Simulation summary

According to r2SCAN meta-GGA, an O atom (bonded to 2 In and 1 Ga; 3.96 Å from the defect) at interstitial H (charge +1; as a hydroxyl; nearest metals Ga at 2.4 Å, Ga at 2.6 Å, In at 2.7 Å, In at 2.8 Å and In at 2.8 Å) in glassy InGaZnO₄ (remark: not checked against measurements; a learned potential made the glass; without the cell's charged background, about 0.2 eV higher per unit of positive charge; with the core hole its sign may differ) has an initial-state O 1s binding energy relative to the average for oxygen in the defect-free film of -0.01 eV and an initial-state ΔBE(O 1s) vs. the same atom without the defect of 0.09 eV.